First-principles data

We ran r2SCAN on Na₆Au₂O in Fm-3m and found that its light transmittance τv of a 10 nm layer is 75 % and its average interband ε₂ between 800 and 2500 nm is 15. We ran r2SCAN on Sr₈MgAg₂ in C2/m and found that its volume is 43.1 A^3/atom. We ran r2SCAN on Cu3NbTe2S2 in Cmm2 and found that its electron DOS effective mass is 1.3 m₀, its effective density of states in the conduction band at room temperature is 3.6e+19 cm⁻³, its energy distance from the lowest conduction band to the next is 0.40 eV, its mh* is 0.57 m₀, its valence-band density-of-states effective mass is 0.60 m₀ and its effective density of states for holes at room temperature is 1.2e+19 cm⁻³. We ran r2SCAN+rVV10 on TlPdPaS₃ in Cmcm and found that its calculated direct gap Eg,dir with spin-orbit coupling included is 0.65 eV.